Calculated properties

We ran CCSD(T) with measured sublimation enthalpies and rev-vdW-DF2's formation energy of the solid on the reaction Ti(N(CH3)2)3Cp(g) + 4 SiH2I2(g) → TiSi2(s) + CpH(g) + 2 SiI4(g) + 3 CH3NCH2(g) + 5 H2(g) and found that its change in enthalpy on reaction, ΔH, at 298 K is 3.37 eV.

We ran CCSD(T) with measured sublimation enthalpies and rev-vdW-DF2's formation energy of the solid on the reaction Ti(N(CH3)2)4(g) + 1/2 Si2H6(g) → TiSi(s) + 4 CH3NCH2(g) + 7/2 H2(g) and found that its change in enthalpy on reaction, ΔH, at 298 K is 4.05 eV.

We ran ωB97M(2) with measured sublimation enthalpies on the reaction WCl5(g) + 5/2 Al(CH3)3(g) → W(s) + 5/2 Al(CH3)Cl2(g) + 5/2 C2H6(g) (remark: the same calculation in ωB97M-V missed its lab check) and found that its change in enthalpy on reaction, ΔH, at 298 K is -6.59 eV.

When the reaction Ni(iPr-dad)2(g) + 2 H2(g) → Ni(s) + 4 C2H4(g) + 4 HCN(g) + 4 CH4(g) (iPr-dad: 1,4-diisopropyl-1,4-diazabutadiene) is calculated with ωB97M-V with measured sublimation enthalpies (remark: this method missed its lab check), the change in enthalpy on reaction, ΔH, at 298 K is 4.46 eV.

We ran ωB97M-V with measured sublimation enthalpies and rev-vdW-DF2's formation energy of the solid on the reaction Ni(iPr-dad)2(g) + 15/2 AlI3(g) → NiAl(s) + 13/2 AlI(g) + 6 C2H2(g) + 4 HCN(g) + 16 HI(g) (iPr-dad: 1,4-diisopropyl-1,4-diazabutadiene) (remark: this method missed its lab check) and found that its change in enthalpy on reaction, ΔH, at 298 K is 42.96 eV.

We ran ωB97M-V with measured sublimation enthalpies on the reaction CoCp2(g) + 1/3 (CH3)2NNH2(g) → Co(s) + 2 CpH(g) + 2/3 HCN(g) (remark: this method missed its lab check) and found that its change in enthalpy on reaction, ΔH, at 298 K is -0.06 eV.

When the reaction MoH2Cp2(g) + 2/3 H2(g) → Mo(s) + 10/3 CH3CCH(g) is calculated with ωB97M-V with measured sublimation enthalpies (remark: this method missed its lab check), the change in enthalpy on reaction, ΔH, at 298 K is 3.36 eV.

When the reaction Ir(EtCp)(chd)(g) + 4.633 N2H4(g) → Ir(s) + 139/15 HCN(g) + 17/3 H2(g) + 56/15 CH4(g) (chd: 1,3-cyclohexadiene) is calculated with CCSD(T) with measured sublimation enthalpies, the change in enthalpy on reaction, ΔH, at 298 K is 3.15 eV.

When the reaction 2 NiCp2(g) + 3 [Al(CH3)2Cl]2(g) + 31/6 H2(g) → Ni2Al3(s) + 3 Al(CH3)Cl2(g) + 4 CpH(g) + 2/3 C2H4(g) + 23/3 CH4(g) is calculated with ωB97M-V with measured sublimation enthalpies and rev-vdW-DF2's formation energy of the solid (remark: this method missed its lab check), the change in enthalpy on reaction, ΔH, at 298 K is -3.59 eV.

When the reaction Ru(Me-amd)2(CO)2(g) + HCHO(g) → Ru(s) + 2 C2H2(g) + 4 HCN(g) + 3 CO(g) + 6 H2(g) (Me-amd: N,N'-dimethylacetamidinate) is calculated with ωB97M-V with measured sublimation enthalpies (remark: this method missed its lab check), the change in enthalpy on reaction, ΔH, at 298 K is 10.93 eV.

When the reaction Pt(PF3)4(g) + 4 H2O2(g) → Pt(s) + 4 POF3(g) + 4 H2O(g) is calculated with ωB97M-V with measured sublimation enthalpies (remark: this method missed its lab check), the change in enthalpy on reaction, ΔH, at 298 K is -14.55 eV.

We ran CCSD(T) with measured sublimation enthalpies and rev-vdW-DF2's formation energy of the solid on the reaction MoO2Br2(g) + 3 SiCl4(g) + 8 H2(g) → MoSi2(s) + SiBr2(g) + 12 HCl(g) + 2 H2O(g) and found that its change in enthalpy on reaction, ΔH, at 298 K is 6.91 eV.